Formula & Case & Method & Strain energy [meV per atom] & Average in-plane stress (σ$_{xx}$ + σ$_{yy}$)/2 (tensile > 0) [GPa] \\
\hline
alpha-GaN & +2.4% biaxial strain in the (11-20) plane & PBEsol & 15.28 & 8.931 \\